Task: estimate the SevenNet-l3i5 (machine-learned potential) result for Zr₃Si₅C₈ in #156.
Answer: mean atomic volume 12.9 Å³ per atom

Task: estimate the r2SCAN+D3(BJ) result for W₃MoS₈ in #44 (under 2 GPa).
Answer: mean atomic volume 17.3 Å³ per atom